| formula | space group | case | functional | remark | result | observed |
|---|---|---|---|---|---|---|
| hexagonal ordered TiW0.5Mo0.5Te4 | P-6m2 | under uniaxial strain of +1.6% in the [1-100] direction | rev-vdW-DF2 | - | DOS within ~0.4 eV of EF 0.412 states/eV per atom; strain energy 1.645 meV per atom; σ (uniaxial, tension positive) 1.359 GPa | - |
| MgLa2O4 | I4/mmm | +0.75% shear strain between [110] and [001] | MACE-MPA-0+D3(BJ) (machine-learned potential) | - | strain energy 0.177 meV per atom; shear stress 0.566 GPa | - |
| wurtzite AlAs | P63mc | - | HSE06 | - | calculated min. direct gap 2.431 eV | AlAs (cubic, F-43m): smallest direct gap = 2.95 eV |
| CoClBr | - | two-dimensional structure | PBE | doubtful | ionisation energy 5.68 eV | - |
| Ta2O5 | Pbam | - | MACE-MPA-0 (machine-learned potential) | doubtful | relative energy E_rel (reference: Pmm2 structure) 33.45 meV per atom | - |
| tetragonal K3BiNb2O9 | P4mm | +1.2% equibiaxial strain in (001) | PBE | - | lattice strain perpendicular to the (001) planes -0.239 % | - |
| rhombohedral ordered Ge0.5Si1.5C3 | R3m | - | LDA | - | formation enthalpy 0.68 eV per atom | - |
| MgSrO4 | I422 | - | PBEsol+D3 | - | V/N 11.5 Å^3/atom | - |